Computed values

W(110) with 0.9 Br per nm² on its terrace, etch step *WBr3 + *Br → WBr4(g) (the W is an adatom, and takes Br from the terrace), 1.13 nm² cell
functional: RPBE//r2SCAN+rVV10
remark: not checked against measurements; the initial surface has a lower form; the open-shell product is less sure
overall reaction energy to the desorbed products: 3.86 eV

reaction dmap* → CH3N(CH3)CH2C(CH3)O* + H* on Si-terminated NiSi2(111), dmap: 1-dimethylamino-2-propoxide
functional: RPBE//rev-vdW-DF2
remark: not checked against measurements
reaction energy relative to isolated adsorbed species, without coadsorbate interactions: 0.76 eV

*PFO → *PO + *F over Ru(0001)
functional: RPBE//rev-vdW-DF2
remark: not checked against measurements
reaction energy relative to isolated adsorbed species, without coadsorbate interactions: 0.16 eV

*CH3C(CH)NH2 → *CH3C(C)NH2 + *H over Rh(111)
functional: optB88-vdW//rev-vdW-DF2
remark: not checked against measurements
reaction energy relative to isolated adsorbed species, without coadsorbate interactions: -0.11 eV